With HSE06 (relaxed in HSE06), we obtain for F on O's site in amorphous Ga-Zn oxide (Ga:Zn = 1:1) (at an O site originally bonded to Ga at 1.84 Å, Ga at 1.86 Å, Zn at 1.94 Å, Fermi level at the conduction band minimum, against ½F2 and ½O2) (remark: a learned potential made the glass; not checked against measurements; one site in one model) a formation energy (charge +1) of 0.07 eV and a formation energy (charge -1) of 0.75 eV.
Calculations on CH3CHCHCH2 on the (111) surface of iridium with optB88-vdW//rev-vdW-DF2 (remark: the same calculation in rev-vdW-DF2 missed its lab check) yield a formation energy (against CH4(g) and H2(g)) of 2.08 eV.
Calculations on Mo(N(CH3)2)3 adsorbed on Mo(110) with rev-vdW-DF2 (remark: this method missed its lab check) yield a formation energy (against Mo(s), CH4(g), NH3(g) and H2(g)) of 3.10 eV.
Calculations on Rh(PF3)4/RhAl(110) with mixed Al/Rh termination with rev-vdW-DF2 (remark: this method missed its lab check) yield a formation energy (against Rh(s), HF(g), PH3(g) and H2(g)) of -9.00 eV.
With HSE06 (relaxed in HSE06), we obtain for interstitial O in amorphous In-Ga-Zn oxide (In:Ga:Zn = 3:1:1) (at a site where it rests at charge 0 as a peroxide ion, with O bonded to Ga at 1.89 Å, In at 2.23 Å, and O bonded to Zn at 2.03 Å, In at 2.24 Å, Fermi level at the conduction band minimum, against ½O2) (remark: a learned potential made the glass; not checked against measurements, and a related check on crystals missed; one site in one model) a formation energy (charge 0) of 0.55 eV, a formation energy (charge -1) of 0.68 eV and a formation energy (charge -2) of -0.46 eV.
Calculations on CHCH2CHC on the (0001) surface of ruthenium with RPBE//rev-vdW-DF2 (remark: the same calculation in rev-vdW-DF2 missed its lab check) yield a formation energy (against CH4(g) and H2(g)) of 4.57 eV.
With r2SCAN+rVV10//rev-vdW-DF2, we obtain for CFCO on the (211) surface of rhodium (remark: the same calculation in rev-vdW-DF2 missed its lab check; the slab's lower magnetic state isn't used) a formation energy (against H2O(g), CH4(g), HF(g) and H2(g)) of 2.84 eV.
With HISS, we obtain for an N vacancy near the interface of pseudomorphic Al0.25Ga0.75N on GaN(0001) (6.2 Å into the GaN from interface 2, the N face, (000-1), of GaN against Al0.25Ga0.75N, at a site bonded to 4 Ga, Fermi level at the VBM of GaN, against N2 molecules) (remark: one site in one model; not checked against measurements) a formation energy (charge +3) of -0.68 eV, a formation energy (charge +2) of 0.24 eV, a formation energy (charge +1) of 1.10 eV, a formation energy (charge 0) of 4.72 eV and a formation energy (charge -1) of 8.39 eV.
With RPBE//rev-vdW-DF2, we obtain for CH2C on Si-terminated Mo3Si(110) (remark: the same calculation in rev-vdW-DF2 missed its lab check) a formation energy (against CH4(g) and H2(g)) of 2.82 eV.
Calculations on Cl on O's site in amorphous In-Ga-Zn oxide (In:Ga:Zn = 5:1:6) (at an O site originally bonded to Ga at 1.84 Å, In at 2.06 Å, In at 2.16 Å, Fermi level at the conduction band minimum, against ½Cl2 and ½O2) with HSE06 (relaxed in HSE06) (remark: a learned potential made the glass; not checked against measurements; one site in one model; the ion has left its site, so it's more like an interstitial near a neutral vacancy) yield a formation energy (charge -1) of 3.06 eV.
With DFT-r2SCAN, we obtain for a neutral monovacancy in cubic Ta [Im-3m] (remark: not checked against measurements) a formation energy of 3.17 eV.
Calculations on an interstitial O2 molecule in amorphous InGaZnO4 of low density (5.24 g/cm³) (at a site beside a void where it rests at charge 0 as a triplet O2 molecule, with O bonded to no metal, and O bonded to no metal, Fermi level at the conduction band minimum, against O2 gas) with DD-PBE0 (remark: a learned potential made the glass; not checked against measurements, and a related check on crystals missed; without dispersion; one site in one model) yield a formation energy (charge 0) of 0.05 eV.